Formula	System	Method	Remark	Harmonic wavenumber [cm-1]	Harmonic wavenumber with D in place of H [cm-1]
amorphous SiO2 with 4.1 OH per nm²	band of the bend of OH bonded to Si (the highest in wavenumber of 3 such; one mode per cell) at the reacting site before the step O-H* + SiMe3(NEt2) → O-SiMe2(NEt2)* + CH4, 1.5 nm² cell	r²SCAN+rVV10	such values missed their lab check in r2SCAN+rVV10; one small patch, and a learned potential made the glass	1142	856